With PBEsol on HSE06 geometries, we obtain for a nickel atom occupying a titanium lattice site (NiTi) in rutile (TiO2) (charge +2, spin 1, about Cs symmetry, nucleus: Ti with 6 O at 1.81 to 2.20 Å, 2.2 Å from the atom with the most spin) (remark: not checked against measurements; a lower, rearranged state exists; the ground state is unsure; not a gapped ground state in this method; the sign means little, as η is near 1) a ⁴⁷Ti quadrupolar coupling constant of -20.8 MHz.
With r²SCAN+rVV10, we obtain for vacancy-compensated Al-doped Zn0.67Mg0.33O in the layered hexagonal phase, kept flat, with 4.17% Al and 2.08% vacancies per cation site (σ = 0, single SQS configuration, Zn29Mg16Al2O48) (remark: not checked against measurements) an a lattice parameter of 3.430 Å and a unit-cell parameter c of 4.313 Å.
Calculations on adsorbed TiF3 on Si/Ti-terminated Ti5Si3(0001) with r²SCAN+rVV10//rev-vdW-DF2 (remark: the same calculation in rev-vdW-DF2 missed its lab check on binding energies; run without spin, with rev-vdW-DF2's change with spin added; the program warned about an electronic state) yield a harmonic Gibbs free energy of adsorption at 10 Pa and 200 °C of -2.37 eV, a harmonic Gibbs free energy of adsorption at 10 Pa and 300 °C of -2.09 eV and a harmonic Gibbs free energy of adsorption at 10 Pa and 400 °C of -1.81 eV.
Calculations on an aluminum–gallium defect pair (AlZr–GaZr) in baddeleyite (ZrO2) (charge -1, spin 1/2, about C1 symmetry, nucleus: Zr with 7 O at 2.05 to 2.28 Å, 3.44 Å from the atom with the most spin) with HSE06 (remark: this charge is never the stable one; the isotropic part is numerically unsure by about 3 MHz; the isotropic part lacks core polarization) yield a ⁹¹Zr principal hyperfine coupling constant of smallest magnitude of 1.65 MHz, an A(⁹¹Zr) principal value (middle in magnitude) of 2.28 MHz and a ⁹¹Zr principal hyperfine coupling constant of largest magnitude of 2.58 MHz.
Calculations on the gas-phase ligand exchange PtH2(MeCp)(CH3) + AlH3 → PtH3(MeCp) + AlH2(CH3) with ωB97M-V//ωB97X-D3(BJ) yield an Eckart tunnelling correction κ for the highest-energy TS at 100 °C of 1.1, an Eckart tunnelling correction κ for the highest-energy TS at 200 °C of 1.1, an Eckart tunnelling correction κ for the highest-energy TS at 300 °C of 1 and an Eckart tunnelling correction κ for the highest-energy TS at 400 °C of 1.
With HSE06+D3(BJ)//r²SCAN+rVV10, we obtain for 2 Re atoms clustered on an α-cristobalite SiO2(101) surface having 4.9 single surface hydroxyls (one OH per Si) per nm² (not reacted with the substrate) (remark: the same calculation in r2SCAN+rVV10 missed its lab check; rests on an intact structure that is metastable against reacting with the surface) an E(heaped or upright) − E(flat-lying) of -0.18 eV.
Calculations on Y- and Ta-codoped o-HfO2 (Pca2₁), Y at 6.25% and Ta at 6.25% of the cation sublattice ((001) film, 0% biaxial strain, Hf28Y2Ta2O64 SQS cell, homogeneous polarization switching via the tetragonal phase) with HSE06 on r²SCAN+rVV10 geometries yield a computed band-gap energy (at the transition state) of 5.58 eV.
Calculations on interstitial C in zinc-blende GeSi [F-43m] (ordered model, charge +1, 1 unpaired electron, no free-carrier scattering, 1e20 defects/cm³, 300 K, relaxation-time approximation) with HSE06 (partly with r²SCAN force constants) + T-matrix and Boltzmann transport (remark: the same calculation in r2SCAN missed its lab check on dopants that give free carriers; leaves out scattering by the defect's spin or reorientation; from a small supercell, whose images affect the defect strongly; the real, disordered material conducts heat much less well) yield a frequency below which phonons carry 50% of the heat of 1.4 THz and a phonon MFP at 50% thermal conductivity accumulation of 790 nm.
Calculations on the MoI4* + Si* → MoI3* + SiI* step on Si-terminated Mo3Si(110) bearing a Si precoverage of 8.9 atoms per nm² (1.35 nm² surface supercell) with rev-vdW-DF2 yield a stretched Mo-I bond length in the TS geometry (bond breaking) of 3.49 Å, a r(I···Si) of the newly forming bond in the transition structure of 2.77 Å, a modulus of the imaginary harmonic frequency of the transition structure on a rigid slab of 50 cm⁻¹, a net adsorbate charge at the transition state from Bader analysis of -0.40 e and an E_ZPE(TS) − E_ZPE(IS) of -0.01 eV.
Calculations on a tungsten atom occupying a gallium lattice site (WGa) in GaAlSb2 [P-4m2, #115] (chemically ordered alloy) with r²SCAN+rVV10 with HSE06 band edges yield an upper limit of the stable charge-state range of 1 e and a q_min (lowest stable charge state) of 0.00 e.
With optB86b-vdW on r²SCAN geometries, we obtain for a rhenium atom occupying a titanium lattice site (ReTi) in Ti2N [P42/mnm, #136] (Δμi ≤ 0 and vacancy E_f ≥ 0 as the only bounds on the rich limits, no limits from other compounds) (remark: not checked against measurements) a heat of solution of bulk rhenium at the Ti-rich limit of 1.74 eV and a heat of solution of bulk rhenium at the N-rich limit of -0.44 eV.
Calculations on a C atom (bonded to 2 C and N) of intact adsorbed aniline on a-Si3N4 whose surface holds 4.3 F and 4.3 NH per nm² (0.86 nm⁻² coverage) with HSE06 ΔSCF on r²SCAN+rVV10 geometries (remark: its lab check passed, but had no case like this; one small patch, and a learned potential made the glass; the surface is metastable, as it has a lower form) yield an EB(C 1s) (adsorbate-free surface E_vac = 0, calibrated to one experimental line) of 291.32 eV.
With HSE06, we obtain for a boron–sulfur defect pair (BC–SC) in diamond (C) (charge 0, spin 1/2, about Cs symmetry, nucleus: B with 3 C at 1.55 to 1.56 Å and 1 S at 1.72 Å, part of the defect, 1.72 Å from the atom with the most spin) (remark: in a test radical the isotropic part was over 25% off the all-electron value) an isotropic ¹¹B hyperfine coupling constant of -6.71 MHz and a ¹¹B anisotropic hyperfine constant b (A∥ = a + 2b) of 0.87 MHz.
Calculations on the aqueous equilibrium [Cd(C4H5O6)(H2O)6]⁺ ⇌ [Cd(C4H4O6)(H2O)5] + H2O + H⁺ (ligand, in any protonation state: L-tartrate) with LC-ωPBE-D3(BJ)/SMD//B3LYP-D4 with no outer waters and a literature proton hydration energy (remark: the same calculation in ωB97M-V/SMD missed its lab check; the method's mean absolute error on like measurements is 4.1 log units) yield a pKa value at 25 °C of 0.4.
With rev-vdW-DF2, we obtain for an individual antimony atom adsorbed on Si(111) whose outermost atoms are each terminated by one fluorine atom (remark: the same calculation in r2SCAN+rVV10 missed its lab check on barriers; the adatom is metastable, as it's lower once it enters or rearranges the surface; an idealized termination) an Ea for hopping along the fast-diffusion direction of 0.012 eV.
Calculations on SiHCl3 adsorbed on Si-terminated C54-TiSi2(111) precovered with 1.7 C6H6 per nm² (1.82 nm² cell) with RPBE//rev-vdW-DF2 (remark: the same calculation in rev-vdW-DF2 missed its lab check on clean surfaces; an adsorbed state may be short-lived) yield a chemisorption or physisorption energy (negative if bound) of 0.19 eV.